Computed values

Task: estimate the PBEsol ΔSCF on r2SCAN+rVV10 geometries result for a surface As atom (bonded to H and 3 In; 0.3 Å below the adsorbate-free surface's top heavy atom) beside the adsorbed product of the step N2H4 → NHNH2* + H* (N2H4 dissociates at a bond to H) on clean InAs(110) (adsorbed at a surface density of 0.64 × 10¹⁴ per cm²) (remark: its lab check passed, but had no case like this; the product may have lower forms).
Answer: core-level As 3d5/2 binding-energy shift (relative to the substrate's own line) 0.56 eV